First-principles data

crystal & case & functional & remark & result \\
\hline
Ti at the Σ11(113)[1-10] STGB in bcc Mo & 1.01 solute atoms per nm² & DFT-PBEsol & the same calculation in r2SCAN missed its lab check & segregation energy from its most stable site in bulk Mo (negative if bound) (most stable site) -0.20 eV \\
Mo(NH)(PF3)2* → Mo(PF3)2* + NH* on the Mo/N-terminated β-Mo2N(001) surface & - & rev-vdW-DF2 & this method puts whole depositions too far uphill & reaction energy (each species adsorbed separately) -0.08 eV \\
amorphous indium-gallium oxide (1:2 In:Ga) & O atom (neighbours Ga at 1.82 Å (which has 4 O), Ga at 1.88 Å (4 O), In at 2.15 Å (4 O); 2.87 Å from the defect) at an O vacancy (charge +1; the missing O was bonded to 1 In and 3 Ga; nearest metals In at 2.0 Å, Ga at 2.1 Å, Ga at 2.2 Å, Ga at 2.4 Å and Ga at 3.1 Å) & HSE06 on r²SCAN geometries & not checked against measurements; a learned potential made the glass; this form is never the stable one in HSE06 & isotropic ¹⁷O hyperfine coupling -118 MHz; principal ¹⁷O hyperfine value (smallest in size) -105 MHz; principal ¹⁷O hyperfine value (middle in size) -106 MHz; principal ¹⁷O hyperfine value (largest in size) -142 MHz \\
glassy InGaZnO4 & Ga atom (bonded to 4 O; 3.95 Å from the defect) at an O vacancy (charge 0; the missing O was bonded to 3 In and 1 Zn; nearest metals Zn at 1.6 Å, In at 2.0 Å, In at 2.3 Å, In at 2.5 Å and Zn at 3.0 Å) & DFT-r2SCAN & such values missed their lab check; a learned potential made the glass & quadrupole coupling C_Q of ⁷¹Ga 11.9 MHz; field-gradient asymmetry η 0.43 \\
amorphous SiO2 with 4.1×10¹⁴ OH/cm² & reaction O-H* + MoF6 → O-MoF5* + HF at a full inhibitor layer of butylphosphonic acid (bound by BuPO3H2 + OH* → PC4H10O3* + H2O; 3.4 per nm²), 1.45 nm² cell & r²SCAN+rVV10 & one patch of a glass that a learned potential made; the slab has a lower form & reacting H-F distance at the transition state 1.18 Å; reacting Mo-O distance at the transition state 2.34 Å; reacting O-H distance at the transition state 1.16 Å; reacting Mo-F distance at the transition state 2.14 Å \\
Σ13 (510)[001] symmetric tilt grain boundary in CsCl-type NiAl & - & DFT-r2SCAN & - & shortest Al-Al distance 2.54 Å; shortest Al-Ni distance 2.40 Å; shortest Ni-Ni distance 2.38 Å \\
AlH3F(ads) on RhAl(110) with Al/Rh termination & - & rev-vdW-DF2 & this method missed its lab check & formation energy (against Al(s), HF(g) and H2(g)) -3.69 eV \\
wurtzite AlN doped with 16.7% Sc on the cation sites & (0001) film at +3% biaxial strain, one quasi-random Al40Sc8N48 cell, lowest unconstrained path found for polarization reversal in 48 formula units & DFT (LDA) & not checked against measurements & switching barrier 57.2 meV per formula unit \\
disordered RuO2 layer on Ru(0001), with 3.8 OH per nm² (a model of ruthenium's native oxide) & reaction pyridine → C5H4N* + H* (by C-H scission), 1.57 nm² cell & r²SCAN+rVV10 & one patch of a glass that a learned potential made & H-O distance at the transition state (a bond that the reaction forms) 1.26 Å; C-H distance at the transition state (a bond that the reaction breaks) 1.26 Å; lower bound on the transition state's imaginary frequency 964 cm-1 \\
aqueous half-reaction [MoOCl(OH)2(H2O)2] + e⁻ ⇌ [MoCl(OH)4(H2O)]⁻ & - & r²SCAN-D4/SMD//B3LYP-D4 with no outer waters and a literature proton hydration energy & the same calculation in ωB97M-V/SMD missed its lab check; the method's mean absolute error on like measurements is 0.26 V & standard reduction potential vs SHE -0.83 V \\
clean Cu(111) & C atom (in C4FeO4; bonded to O and Fe, and to Cu of the surface; one of 2 alike) of reacted Fe(CO)5 (split into C4FeO4 (on Cu) and CO (on Cu)), coverage 1.14 per nm² & RPBE ΔSCF on r²SCAN+rVV10 geometries & not checked against measurements; other products may be lower & core-level C 1s binding-energy shift (relative to C bonded to O and Fe in gaseous Fe(CO)5, the mean over its unlike such atoms, after adding the adsorbate-free surface's work function) -3.31 eV \\
gas-phase dissociative ionization e⁻ + InH2(SMe) → InH(SMe)⁺ + H + 2 e⁻ & - & ωB97M-V//ωB97X-D3(BJ) & not checked against measurements & thermochemical threshold energy at 0 K 9.70 eV \\